Computed values

Calculations on rubidium molybdenum selenide (Rb2MoSe4) in Pnma, no. 62 with r2SCAN+rVV10 yield an E_form of -1.0 eV atom⁻¹. With DFT-r2SCAN, we obtain for Sr2OBr2 in Ibam, no. 72 an electronic contribution to the dielectric constant from r2SCAN of 3.24. Calculations on RhTe6Cl3 in R-3c, no. 167 with r2SCAN+D4 yield a net magnetization of 0.0 μB per atom. Calculations on Cs2TeI4 in P4/mmm, no. 123 (start: r²SCAN) with G0W0@r2SCAN yield a minimum over k of Ec(k) − Ev(k) in r2SCAN-based G0W0 of 2.89 eV and a lowest direct bandgap relative to the fundamental bandgap (one-shot GW from r2SCAN) of 0.03 eV. Calculations on LiCaFeAs2 in P4/nmm with DFT-PBEsol (remark: the magnetic order is undecided) yield a largest local moment of 0.27 μ_B, a net magnetization of 0.00 T, a modulus of the electron spin polarization P(EF) of 0.0 % and an energy of the lowest non-ferromagnetic order relative to the ferromagnetic state of 0.0 meV per magnetic atom. With isotropic Eliashberg theory in PBEsol, we obtain for molybdenum arsenide (MoAs) in P-6m2, no. 187 a superconducting Tc within the isotropic approximation to Eliashberg theory of 0.0 K. With DFT-r2SCAN, we obtain for sodium thallium oxide (NaTlO) in I4/m, no. 87 an electronic contribution to the dielectric constant from r2SCAN of 5.11. With r2SCAN+rVV10, we obtain for AlB2P3O12 in Cc a net magnetization of 0.0 μB per atom. Calculations on rocksalt TaC with isotropic Eliashberg theory in PBEsol, with spin-orbit coupling yield a superconducting critical temperature Tc (isotropic Migdal–Eliashberg, SOC included) of 7.9 K. With vdW-DF3-opt2, we obtain for ZrTeI in Pmmn a net magnetization of 0.0 μB per atom. Calculations on Ti2Pd2Al intermetallic in I4/mmm, no. 139 with r2SCAN+rVV10 yield an E_form of -0.6 eV atom⁻¹. With DFT-r2SCAN, we obtain for titanium copper aluminum carbide (Ti5CuAlC3) in R3m, no. 160 a mass per unit volume of 4.76 g/cm³, an energy above the lowest-energy combination of other phases of 75 meV per atom, a crystal binding energy relative to isolated atoms of 6.09 eV atom⁻¹ and a density of states at the Fermi level of 0.47 per eV per atom. Calculations on BaSiH2 in Pnma, no. 62 with DFT-r2SCAN yield an average volume per atom of 19 Å^3/atom. With r2SCAN, of the electrons alone, at long wavelengths, we obtain for lithium niobium sulfide (LiNbS2) in R3m, no. 160 a birefringence δ of 1.262. With r2SCAN, of the electrons alone, we obtain for TlC2O2 in C2/m, no. 12 a RI of 1.979 and a birefringence δ of 0.426. Calculations on strontium beryllium fluoride (SrBeF4) in P21/c, no. 14 (temperature: 300) with Boltzmann equation in r2SCAN yield an average κL (r2SCAN, 300 K) of 1.25 W/m·K, a r2SCAN BTE phonon thermal conductivity κph in the direction of poorest heat conduction at 300 K of 1.21 W/m·K, a ratio of largest to smallest principal lattice thermal conductivity at 300 K from the phonon Boltzmann equation at the r²SCAN level of 1.08, a mean fractional phonon linewidth at T = 300 K from r²SCAN Boltzmann transport calculations of 5.8 % and a relative coherence contribution to the lattice thermal conductivity at 300 K (BTE, r2SCAN) of 38 %. Calculations on 2H-SnS2 with r2SCAN+rVV10 with independent particles and HSE06's gap yield an ε∞ (IPA) of 6.98, a polarization anisotropy of the absorption onset of 0.04 eV, a theoretical maximum solar cell efficiency for a film 500 nm thick of 6.2 % and an α at λ = 589 nm of 0.00 per μm. As measured, SnS2 (P-3m1) has an electronic permittivity of 7.6 (in the basal plane, infrared reflectivity). With r2SCAN+rVV10, we obtain for potassium lead chloride (K2PbCl6) in P312, no. 149 a calculated band gap of 2.0 eV. With r2SCAN+rVV10, we obtain for potassium platinum telluride (K2PtTe2) in Immm, no. 71 a static εr of 10. Calculations on scandium tantalum nitride (ScTaN2) in P63/mmc, no. 194 with r2SCAN+rVV10 yield an E_form of -1.9 eV atom⁻¹. With DFT-r2SCAN, we obtain for LiGaSi2N4 in Pc, no. 7 an average volume per atom of 10 Å^3/atom. Calculations on KGa2Sn2 intermetallic in I4/mmm, no. 139 with DFT-r2SCAN yield an average volume per atom of 26 Å^3/atom. Calculations on Pd3ZnIn2 intermetallic in P-3m1, no. 164 with DFT-PBEsol yield a net magnetization of 0.0 μB per atom. Calculations on molybdenum beryllium germanide (MoBeGe) in Cmcm, no. 63 with DFT-r2SCAN yield an average volume per atom of 13 Å^3/atom.